r2SCAN predicts that Al substitution for Ni at the (011) TB in MnP-type NiSi (A = 0.66 nm² per solute) (remark: not checked against measurements) has a lowest segregation energy, referenced to a substitutional site in bulk NiSi (negative values favour segregation) of -0.68 eV.